First-principles data

low-density a-InGaZnO4 model with ρ = 4.75 g·cm⁻³, O atom (bonded to 2 In and 1 Ga; to 2 In and 2 Ga without the defect; 2.66 Å from the defect) at an O vacancy holding two H (charge +2; as one H on metal and a hydroxyl; the missing O was bonded to 1 In, 1 Ga and 1 Zn; nearest metals Ga at 1.8 Å, In at 2.1 Å, Zn at 2.6 Å, Ga at 3.1 Å and Zn at 3.8 Å); LAK on r2SCAN geometries (remark: such values missed their lab check; a learned potential made the glass); ¹⁷O quadrupole coupling constant (C_Q) 4.65 MHz